PET-OMat-S (machine-learned potential) run on ZrTi3S8 [R-3m] finished: lowest zone-centre optic mode frequency (negative when imaginary) = -92.25 cm⁻¹
HSE06 run on cubic VRuIrGa [F4̄3m, cubic], at 1.5 GPa finished: lowest zone-centre optic mode frequency (negative when imaginary) = 201.1 cm⁻¹
optB88-vdW run on tetragonal Cd₄S₂SeTe [I4̄, tetragonal] finished: orientationally averaged effective hole mass (harmonic average) = 0.187 m_e
HSE06 run on cubic Ba₂SrWO₆ [Fm3̄m, cubic] finished: V/N = 16 Å³/atom
AM05 run on CaMo2O4 [I41/amd], +2.4% uniaxial strain along [100] finished: net spin moment = 0.0 Bohr magnetons per atom
SevenNet-l3i5 (machine-learned potential) run on monoclinic Hf₂ZrVN₂ [Pm, monoclinic] finished: G_VRH = 64.88 GPa, Young's modulus (Voigt–Reuss–Hill average) = 175.2 GPa, νH = 0.350, longitudinal acoustic velocity (polycrystalline average) = 5.259 km s⁻¹, polycrystalline transverse sound velocity = 2.525 km s⁻¹, θD^el = 347.9 K
rVV10 run on MnS2 [R-3m], +3.6% biaxial strain in the (0001) plane, other dimensions held finished: lowest zone-centre optic mode frequency (negative when imaginary) = 236.4 cm⁻¹
BEEF-vdW run on hexagonal Mg₃HgO₄ [P6̄m2, hexagonal] (remark: doubtful: the gap is so narrow that the bands may be crossed or inverted) finished: calculated smallest direct gap = 0.124 eV
HSE06 run on monoclinic Ca₃Sn₂PbTe₆ [C2/m, monoclinic], +1% biaxial strain in the (001) plane finished: calculated smallest direct gap = 0.775 eV, E_strain = 1.733 meV per atom, mean in-plane normal stress in the tension-positive convention = 0.833 GPa
r2SCAN run on rhombohedral Ga₅P₃AsSb [R3m, rhombohedral] (remark: doubtful: the gap is so narrow that the bands may be inverted) finished: average electron effective mass = 0.17 m_e
rVV10 run on Ga4Ge4Te3S [Pm] finished: mean separation ⟨d⟩ between tellurium and its 3 closest neighbors = 2.708 angstrom, mean separation ⟨d⟩ between sulfur and its 3 closest neighbors = 2.464 angstrom
r2SCAN run on orthorhombic Nb₄C₃N [Fmm2, orthorhombic] finished: volumetric mass density = 7.687 g/cm3, ⟨dNN⟩ = 2.249 angstrom, a = 5.723 angstrom, b-axis lattice constant = 6.066 angstrom, lattice parameter c = 10.49 angstrom, mean separation ⟨d⟩ between nitrogen and its 6 closest neighbors = 2.265 angstrom
PBEsol run on Hf2ZrInC [P4/mmm], on the lattice of Hf2TiInC finished: lowest zone-centre optic mode frequency (negative when imaginary) = 132.5 cm⁻¹
MACE-MPA-0 (machine-learned potential) run on cubic La₃AlS [Pm3̄m, cubic] finished: formation energy from the elements = -0.8 eV per atom
HSE06 run on tetragonal La₂Co₂AlSi [P4mm, tetragonal] finished: formation energy from the elements = -0.4 eV per atom
PBEsol run on Hf2ZrRuN4 [P-6m2] finished: density of electronic states g(E) within roughly 0.2 eV on either side of the Fermi level = 0.561 states/eV per atom
PET-MAD-S 1.6+D3(BJ) (machine-learned potential) run on tetragonal Zn₄SSe₂Te [I4̄2m, tetragonal] finished: bulk modulus B = 62 GPa
mBEEF run on ZnAlPS [R3m] finished: V/N = 20 Å³/atom
BLYP run on hexagonal NbTiGe [P6̄2m, hexagonal] (remark: doubtful: the average over energy may be far from the value at the Fermi level itself, and can even change the other way) finished: density of electronic states g(E) within roughly 0.2 eV on either side of the Fermi level = 0.809 states/eV per atom
PET-OMAD-S (machine-learned potential) run on tetragonal AgAuGa₄ [P4/mmm, tetragonal] finished: V/N = 19 Å³/atom
PBEsol run on tetragonal RbMgBi [P4/nmm, tetragonal], -2.25% biaxial strain in the (110) plane finished: E_strain = 5.412 meV per atom, mean in-plane normal stress in the tension-positive convention = -1.144 GPa
HISS run on tetragonal Ti₅SnIn₂O₂ [I4/mmm, tetragonal] finished: calculated energy gap = 0.0 eV
PBEsol run on tetragonal Ba₂Pd [I4/mmm, tetragonal] finished: G_VRH = 7.90 GPa, Young's modulus (Voigt–Reuss–Hill average) = 20.95 GPa, C11 = 46.65 GPa, C12 = 12.33 GPa, C13 = 9.01 GPa, C33 = 30.35 GPa
HISS run on tetragonal MgIn₂Se₄ [I4̄2m, tetragonal] (remark: without LO-TO splitting) finished: ω_max(Γ) = 286 cm⁻¹
BLYP run on RbAuH3 [I4/mmm] finished: average electron effective mass = 0.49 m_e
HSE06 run on hexagonal Hf₄InGaC₂ [P6̄m2, hexagonal] finished: formation energy from the elements = -0.8 eV per atom
r2SCAN run on hexagonal W₃Te₄ [P6₃/m, hexagonal], on the lattice of Nb3Te4 finished: lowest zone-centre optic mode frequency (negative when imaginary) = 33.58 cm⁻¹
PBEsol run on orthorhombic V₅Zn [Cmmm, orthorhombic] (remark: without LO-TO splitting) finished: ω_max(Γ) = 301 cm⁻¹
MACE-MPA-0 (machine-learned potential) run on tetragonal CrCoPt₂ [P4/mmm, tetragonal] finished: lowest zone-centre optic mode frequency (negative when imaginary) = 104.8 cm⁻¹
PBEsol run on trigonal SrGe₂Te₃ [P3̄m1, trigonal] (remark: doubtful) finished: relative permittivity εr (electronic contribution, averaged over directions) = 20.34, direction-averaged n(0) = 4.509
HSE06 run on trigonal HgZn₃S₂Te₂ [P3m1, trigonal] finished: calculated smallest direct gap = 0.198 eV
r2SCAN run on monoclinic Sr₂ZnPAs [P2₁/m, monoclinic] finished: V/N = 28 Å³/atom